Mg3BeGe4P8 (C2)
functional: LDA
mixing energy relative to MgGeP2 and BeGeP2 in the I-42d structure: 39.85 meV per atom